When Me-amd ligand loss from AlH(Me-amd)* to give AlH* and Me-amd* on the (111) surface of copper (Me-amd: N,N'-dimethylacetamidinate) is calculated with RPBE//rev-vdW-DF2 (remark: DFT didn't follow the whole path), the activation barrier from the adsorbed reactant is 1.73 eV.
We ran RPBE//rev-vdW-DF2 on the loss of one H atom from adsorbed CH2CHCH2 to the Ru(0001) surface, leaving CH2CHCH* and H* and found that its activation barrier from the adsorbed reactant is 0.36 eV.
We ran optB88-vdW//rev-vdW-DF2 on the reaction Mo(PhMe)2* → Mo(PhMe)* + PhMe* on Mo(110) (remark: the same calculation in rev-vdW-DF2 missed its lab check; the path may rise further; only an estimate, as no saddle converged) and found that its activation barrier from the adsorbed reactant is 1.14 eV and its energy of the transition state relative to the gas-phase reactant is -0.80 eV.
When the decomposition of adsorbed Ti(N(CH3)2)Cl2 into adsorbed TiCl2 and adsorbed N(CH3)2 on the Al-terminated (110) surface of Al3Ti is calculated with r2SCAN+rVV10//rev-vdW-DF2 (remark: the same calculation in rev-vdW-DF2 missed its lab check; may include the slab's own magnetism), the activation barrier from the adsorbed reactant is 0.85 eV.
We ran optB88-vdW//rev-vdW-DF2 on the reaction Ti(C6H6)* → Ti(cyclo[CCHCHCHCHCH])* + H* on N/Ti-terminated TiN(100) (remark: the same calculation in rev-vdW-DF2 missed its lab check) and found that its activation barrier from the adsorbed reactant is 1.62 eV.
When the reaction CH2C(C)CH* → CH2CC* + CH* on Si-terminated tetragonal MoSi2(112) is calculated with optB88-vdW//rev-vdW-DF2 (remark: the same calculation in rev-vdW-DF2 missed its lab check; the surface itself rearranges), the activation barrier from the adsorbed reactant is 2.08 eV.
We ran RPBE//rev-vdW-DF2 on Al(CH2CHCH2)I* dissociation into AlI* and CH2CHCH2* on the Al/Ni-terminated NiAl(110) surface (remark: the saddle has no imaginary mode on a rigid slab) and found that its activation barrier from the adsorbed reactant is 0.61 eV.
We ran RPBE//rev-vdW-DF2 on the surface reaction CHCCH_ads → CHC_ads + CH_ads over W(110) and found that its activation barrier from the adsorbed reactant is 0.36 eV.
We ran rev-vdW-DF2 on the reaction RuH2(PF3)2* → RuH2(PF3)* + PF3* on Ru/Si-terminated CsCl-type RuSi(110) (remark: this method missed its lab check; the barrier may be too low, as DFT didn't follow the whole path) and found that its activation barrier from the adsorbed reactant is 0.97 eV.
When loss of one H atom from adsorbed SiHI3 to the surface, forming SiI3* and H*, on Si-terminated NbSi2(10-12) is calculated with optB88-vdW//rev-vdW-DF2 (remark: the same calculation in rev-vdW-DF2 missed its lab check; an adsorbate has partly split; the path may rise further; only an estimate, as no saddle converged), the activation barrier from the adsorbed reactant is 0.28 eV.
We ran rev-vdW-DF2 on loss of one H atom from adsorbed Co(CH2CHCH2) to the surface, forming Co(CH2CHCH)* and H*, on Si-terminated CoSi2(111) (remark: this method missed its lab check) and found that its activation barrier from the adsorbed reactant is 1.24 eV.
When the decomposition of adsorbed Ta((CH3)3CNH2)(NH2) to adsorbed Ta(NH2) and (CH3)3CNH2 on the nitrogen-terminated (10-11) surface of ε-TaN is calculated with RPBE//rev-vdW-DF2, the activation barrier from the adsorbed reactant is 1.18 eV.